Calculated properties

| compound | symmetry | case | functional | remark | conduction-band effective mass [m_e] |
|---|---|---|---|---|---|
| Al4 As1 Ga2 Sb5 | Pmm2 | - | MS-B86bl | - | 0.14 |
| C16H6S6 | C2/c | at 1.5 GPa | EV93 | doubtful | 3.05 |
| Sc2Ga2SnO8 | C2/m | - | PBEsol | - | 0.39 |
| ordered Al0.5Ga0.5N | P3m1 | +1.2% uniaxial strain along [11-20] | PBEsol | - | 0.23 |
| MgCdSeTe | R3m | - | GLLB-SC | - | 0.16 |
| BaLa2O4 | Cmcm | +0.75% uniaxial strain along [100] | r2SCAN | - | 0.75 |
| Bi1 Cu1 Se1 Te1 | R-3m | - | r2SCAN+D3(BJ) | - | 0.12 |
| K2SI3Br3 | Fmm2 | +2.4% biaxial strain in the (001) plane | PBEsol+D3 | - | 0.30 |
| H6 Ir1 Li2 Na1 | P-3m1 | - | LDA | - | 0.55 |
| ordered CuIn0.5Ga0.5S2 | I-42m | at 1.5 GPa | mBJ | - | 0.23 |
| Cs1 Li1 Na1 Sb1 | P21/m | - | HSE06 | - | 0.20 |
| Cs2 I1 N3 | P4/mbm | on the lattice of Cs2N3Br | TASK | - | 0.84 |